DFT results

formula, space group, system, theory, remark, result
K2Na2IrO4 (001), P21/c, "a half layer of K termination above O, Na2O, KIrO, O, O, KIrO, Na2O, O and 2 K", DFT-r2SCAN, -, γ_surf 0.51 J/m²
ErIrGa, Pnma, "(001) surface, ending in Er over Ir", DFT-r2SCAN, -, mean tensile surface stress (τ11 + τ22)/2 1.0 N/m
ZnMn2O4, I41/amd, "(001) surface, ending in half a plane of Zn over Mn2O4, from the bulk band edges", r2SCAN+U, -, conduction band minimum below the vacuum level 4.09 eV
bixbyite In2O3, -, N at an interstitial site, DFT-HSE06, further charges may be stable, (3+/2+) CTL above the VBM 1.04 eV; (3+/2+) CTL below the CBM 1.55 eV; (2+/+) CTL above the VBM 1.86 eV; (2+/+) CTL below the CBM 0.73 eV; (+/0) CTL above the VBM 2.14 eV; (+/0) CTL below the CBM 0.45 eV
LaSb3Te6, P21/m, H at an interstitial site, r2SCAN+rVV10 with HSE06 band edges, -, (+/-) CTL above the VBM 0.39 eV; (+/-) CTL below the CBM 0.44 eV
Zn2ScSbO6, R3, "(11-20) surface, ending in O over O and O, from the bulk band edges", DFT-r2SCAN, -, conduction band minimum below the vacuum level 4.15 eV
Sr2VO(PO4)2 (010), Cc, 2 O termination above Sr and P, r2SCAN+U, -, γ_surf 0.97 J/m²
ThOSe, P4/nmm, "native O interstitial, at the allowed chemical potentials that minimize its formation energy", r2SCAN with HSE06 band edges, further charges may be stable, energy of formation for net charge 0 with the electron chemical potential at the VBM 2.24 eV; energy of formation for net charge -1 with the electron chemical potential at the VBM 4.17 eV; energy of formation for net charge -2 with the electron chemical potential at the VBM 5.41 eV